First-principles data

We ran r²SCAN on CaCu6Sb4 in P-6 and found that its average QTAIM charge of Ca is 1.40 e, its average QTAIM charge of Cu is -0.04 e and its average QTAIM charge of Sb is -0.28 e.